At the GGA-PBEsol level, Fe3PtPdNi7 (Pmmm) shows a net moment of 1.13 μB/atom. At the GGA-PBEsol level, SrSiOSe2 (P212121) shows an elastic Debye temperature of 251.4 K. At the HSE level, orthorhombic silicon(IV) oxide (Pnma, #62) shows a calculated band gap of 7.35 eV. In the lab, SiO2 (quartz, P3121) shows a band gap of 9.0 eV (approximate). At the HSE level, tetragonal PdNi$_{2}$Ti (P4/mmm, #123) shows a density of states within about 0.2 eV of the Fermi level of 0.304 states/eV per atom and a mean Fermi velocity of 2.860 10⁵ m/s. At the r²SCAN level, rhombohedral ZrLa$_{2}$CaO$_{6}$ (R-3, #148) shows a median energy of the optical transitions of 8.686 eV. According to r²SCAN, orthorhombic AuNb (Pnma, #62) has an elastic Debye temperature of 254.0 K. At the HSE level, orthorhombic YB (Cmcm, #63) shows a density of states within about 0.2 eV of the Fermi level of 0.481 states/eV per atom and a mean Fermi velocity of 4.984 10⁵ m/s. At the GGA-PBEsol level, trigonal Bi$_{4}$In$_{2}$CuPd (P3m1, #156) shows a volume of 26.0 Å³/atom.